Computed values

formula	space group	system	theory	energy of formation [eV]
SnGeSi₁₄	P4̄2m, no. 111	neutral silicon vacancy (site 3 of 5), 32-atom cell, from the pure elements	DFT (LDA)	3.11
Co₃NiSi₈	Pm3̄m, no. 221	neutral silicon-on-cobalt antisite defect, 24-atom cell, from the pure elements	SevenNet-l3i5 (machine-learned potential)	2.75